First-principles data

HSE06 gives Ga2GeSe [I-42d, tetragonal] (at p = 4 GPa) a lowest zone-centre optic mode frequency (negative when imaginary) of 63.63 cm^-1.
PET-OMAD-S (machine-learned potential) predicts that SrAsH [P2_1/m, monoclinic] ((010) biaxial strain, ε_∥ = +1.6%, ε_⊥ = 0) has a lowest zone-centre optic mode frequency (negative when imaginary) of 56.62 cm^-1.
PBEsol predicts that RbNa2BN2 [I4/mmm, tetragonal] (in the unit cell of KNa2BN2) has a lowest zone-centre optic mode frequency (negative when imaginary) of 84.76 cm^-1.
PBEsol predicts that Ca4BiTe2Br [I4/mmm, tetragonal] (at p = 1 GPa) has a lowest zone-centre optic mode frequency (negative when imaginary) of 48.58 cm^-1.
HSE06 gives Mg2La [Fd-3m, cubic] a lowest zone-centre optic mode frequency (negative when imaginary) of 53.32 cm^-1.
r2SCAN gives LiSnGaF6 [P312, trigonal] a lowest zone-centre optic mode frequency (negative when imaginary) of 85.85 cm^-1, a direction-averaged optical dielectric constant of 2.666, a direction-averaged n(0) of 1.633 and a Δn (n_e − n_o) of 0.027.
PET-OMat-S (machine-learned potential) predicts that CaPdRhGe2 [I-4m2] has a lowest zone-centre optic mode frequency (negative when imaginary) of 113.8 cm^-1.
SevenNet-l3i5 (machine-learned potential) gives SnGe4Pb [Imm2] (at 3 GPa) a lowest zone-centre optic mode frequency (negative when imaginary) of 30.71 cm^-1.
PET-OMat-S (machine-learned potential) gives Ni2AlGa [P4/mmm] a lowest zone-centre optic mode frequency (negative when imaginary) of 103.0 cm^-1.
MACE-MPA-0 (machine-learned potential) gives HfZr2Ru3 [P4/mmm, tetragonal] ([001] axis strained uniaxially by -4.5%) a lowest zone-centre optic mode frequency (negative when imaginary) of 70.59 cm^-1.
r2SCAN predicts that K2LaTlI6 [R3, rhombohedral] (in the unit cell of K2YTlI6) has a lowest zone-centre optic mode frequency (negative when imaginary) of 23.88 cm^-1, a direction-averaged optical dielectric constant of 3.536, a direction-averaged n(0) of 1.881 and a Δn (n_e − n_o) of 0.002.
BEEF-vdW predicts that ZrIrCuIn [F-43m, cubic] has a lowest zone-centre optic mode frequency (negative when imaginary) of 88.97 cm^-1.